Calculated properties

Calculations on Lu2Hf3 in Cmcm (compare: mixture) with PBEsol yield a PBEsol equilibrium volume of 23.63 Å^3/atom and an E<sub>f</sub> (PBEsol) of 0.026 eV/atom. Calculations on Ba1 In7 Sc6 Te14 in R-3, #148 (compare: mixture) with PBEsol yield a PBEsol equilibrium volume of 30.08 Å^3/atom and an E<sub>f</sub> (PBEsol) of -0.841 eV/atom. With PBEsol, we obtain for Ni1 Te3 in P-3m1, #164 (compare: mixture) a PBEsol equilibrium volume of 24.00 Å^3/atom and an E<sub>f</sub> (PBEsol) of -0.136 eV/atom. With PBEsol, we obtain for Ba25 Cs2 O28 Ti2 in P4mm, #99 (compare: mixture) a PBEsol equilibrium volume of 23.40 Å^3/atom and an E<sub>f</sub> (PBEsol) of -2.557 eV/atom.